Calculated properties

Calculations on the gas-phase reaction Ge2H6 + H2O → GeH3(OH) + GeH4 with PBE0-D3(BJ) (remark: not checked against measurements; the barrier from the reactants' complex may be much higher) yield a single-step enthalpy barrier at 298 K from separated reactants of 181.1 kJ mol⁻¹ and a S(TS) − ΣS(separated reactants) at 298 K and 1 bar, one step of -125 J/(mol K).
With r²SCAN-D4//PBE0-D3(BJ), we obtain for the gas-phase reaction MoBr5 + SiH4 → MoHBr4 + SiH3Br (remark: not checked against measurements) a single-step enthalpy barrier at 298 K from separated reactants of 52.3 kJ mol⁻¹.
With PBE0-D3(BJ), we obtain for the gas-phase reaction NbBr5 + H2O → NbBr4(OH) + HBr (remark: not checked against measurements; the barrier from the reactants' complex may be much higher) a single-step enthalpy barrier at 298 K from separated reactants of 18.6 kJ mol⁻¹ and a S(TS) − ΣS(separated reactants) at 298 K and 1 bar, one step of -143 J/(mol K).
With PBE0-D3(BJ)//ωB97X-D3(BJ), we obtain for the gas-phase reaction SiCl3(CH2CH2CH3) + Si(OH)3(Si(OH)3) → Si(OH)3(SiCl2(CH2CH2CH3)) + SiCl(OH)3 (second reactant: a molecular model of an oxygen vacancy, which is an Si-Si bond; surface modeled: silica) (remark: not checked against measurements; another of the model's groups binds in the highest saddle, which may lie too low) an activation enthalpy at 298 K relative to the separated reactants on the singlet surface of 192.2 kJ mol⁻¹.